{"formula": "gas-phase reaction Hf(MeCp)2Me(OMe) → Hf(MeCp)2(OMe) + Me", "xc": "ωB97M-V//PBE0-D3(BJ)", "remark": "not checked against measurements", "bond dissociation enthalpy, ΔH_298 [kJ/mol]": 280.3, "ΔrG (298 K, 1 bar) [kJ/mol]": 230, "ΔrG (500 K, 1 bar) [kJ/mol]": 196, "ΔrG (700 K, 1 bar) [kJ/mol]": 163}
{"formula": "the gas-phase reaction Al(OH) → Al + OH", "xc": "ωB97M-V//PBE0-D3(BJ)", "remark": "not checked against measurements", "bond dissociation enthalpy, ΔH_298 [kJ/mol]": 553.3, "ΔrG (298 K, 1 bar) [kJ/mol]": 520, "ΔrG (500 K, 1 bar) [kJ/mol]": 496, "ΔrG (700 K, 1 bar) [kJ/mol]": 472}
{"formula": "gas-phase reaction Ir(EtCp)(cod) → Ir(cod) + EtCp", "case": "cod: 1,5-cyclooctadiene", "xc": "CCSD(T)//PBE0-D3(BJ)", "remark": "not checked against measurements", "bond dissociation enthalpy, ΔH_298 [kJ/mol]": 486.1}
{"formula": "the gas-phase reaction BF3(OH2) → BF3 + H2O", "xc": "r2SCAN-D4//PBE0-D3(BJ)", "remark": "this method missed its lab check", "bond dissociation enthalpy, ΔH_298 [kJ/mol]": 36.8}
{"formula": "gas-phase reaction Pt(OAc)2 → Pt(OAc) + OAc", "xc": "ωB97M(2)//PBE0-D3(BJ)", "remark": "not checked against measurements", "bond dissociation enthalpy, ΔH_298 [kJ/mol]": 478.1}
{"formula": "gas-phase reaction GaH2Br → GaH2 + Br", "xc": "CCSD(T)//PBE0-D3(BJ)", "remark": "not checked against measurements", "bond dissociation enthalpy, ΔH_298 [kJ/mol]": 389.2}
{"formula": "gas-phase reaction AlF → Al + F", "xc": "PBE0-D3(BJ)", "remark": "not checked against measurements", "bond dissociation enthalpy, ΔH_298 [kJ/mol]": 650.6, "reaction entropy change at 298 K, 1 bar [J/(mol K)]": 108}
{"formula": "gas-phase reaction Li(allyl) → Li + allyl", "xc": "ωB97M-V//PBE0-D3(BJ)", "remark": "not checked against measurements", "bond dissociation enthalpy, ΔH_298 [kJ/mol]": 219.3, "ΔrG (298 K, 1 bar) [kJ/mol]": 183, "ΔrG (500 K, 1 bar) [kJ/mol]": 159, "ΔrG (700 K, 1 bar) [kJ/mol]": 135}
{"formula": "the gas-phase reaction MoCl2(NH2)3 → MoCl(NH2)3 + Cl", "xc": "ωB97M(2)//PBE0-D3(BJ)", "remark": "a ground state's spin is unsure", "bond dissociation enthalpy, ΔH_298 [kJ/mol]": 333.8}
{"formula": "gas-phase reaction Ti(NMe2)3(OSiMe3) → Ti(NMe2)3 + OSiMe3", "xc": "ωB97M(2)//PBE0-D3(BJ)", "remark": "not checked against measurements", "bond dissociation enthalpy, ΔH_298 [kJ/mol]": 531.1}
{"formula": "the gas-phase reaction TiCl3(OtBu) → TiCl3 + OtBu", "xc": "ωB97M-V//PBE0-D3(BJ)", "remark": "not checked against measurements; unsure, as CCSD(T) disagrees", "bond dissociation enthalpy, ΔH_298 [kJ/mol]": 386.7, "ΔrG (298 K, 1 bar) [kJ/mol]": 336, "ΔrG (500 K, 1 bar) [kJ/mol]": 299, "ΔrG (700 K, 1 bar) [kJ/mol]": 262}
{"formula": "the gas-phase reaction BBr3 → BBr2 + Br", "xc": "ωB97M-V//PBE0-D3(BJ)", "remark": "not checked against measurements", "bond dissociation enthalpy, ΔH_298 [kJ/mol]": 410.6, "ΔrG (298 K, 1 bar) [kJ/mol]": 368, "ΔrG (500 K, 1 bar) [kJ/mol]": 338, "ΔrG (700 K, 1 bar) [kJ/mol]": 309}
{"formula": "gas-phase reaction TiF2(OH)2 → TiF2(OH) + OH", "xc": "ωB97M-V//PBE0-D3(BJ)", "remark": "not checked against measurements", "bond dissociation enthalpy, ΔH_298 [kJ/mol]": 428.5, "ΔrG (298 K, 1 bar) [kJ/mol]": 384, "ΔrG (500 K, 1 bar) [kJ/mol]": 355, "ΔrG (700 K, 1 bar) [kJ/mol]": 326}
{"formula": "gas-phase reaction HfCl4(CO) → HfCl4 + CO", "xc": "PBE0-D3(BJ)", "remark": "not checked against measurements", "bond dissociation enthalpy, ΔH_298 [kJ/mol]": 25.7, "reaction entropy change at 298 K, 1 bar [J/(mol K)]": 130}
{"formula": "gas-phase reaction CF3I → CF2I + F", "xc": "ωB97M(2)//PBE0-D3(BJ)", "bond dissociation enthalpy, ΔH_298 [kJ/mol]": 498.7}
{"formula": "gas-phase reaction TiCl3(NEtMe) → TiCl3 + NEtMe", "xc": "CCSD(T)//PBE0-D3(BJ)", "remark": "not checked against measurements", "bond dissociation enthalpy, ΔH_298 [kJ/mol]": 323.5}